Within HISS, interstitial oxygen near the interface between amorphous HfO2 and the underlying amorphous In3GaZn2O8 (site 0.3 Å deep on the a-In3GaZn2O8 side of interface 2, coordination 1 Hf + 1 In + 1 O for q = 0, 2 Hf + 1 In for q = -2) (remark: one site in one model; the glass itself may hold the carrier; its depth differs with its charge; the same calculation in HSE06 missed its lab check) is found to have a thermodynamic transition level ε(0/-2) relative to the valence band maximum of amorphous In3GaZn2O8 of 2.67 eV.
Within HISS, C_O + H near the interface of amorphous Al2O3 on amorphous In3GaZn2O8 (at a depth of 2.3 Å in amorphous In3GaZn2O8 from interface 1) (remark: one site in one model; one charge is only metastable; the glass itself may hold the carrier; the passivant doesn't stay bonded at the defect; includes a wider rearrangement of the stack; an unsure charge correction; the same calculation in HSE06 missed its lab check) is found to have a thermodynamic transition level ε(+5/-1) relative to the valence band maximum of amorphous In3GaZn2O8 of 3.24 eV.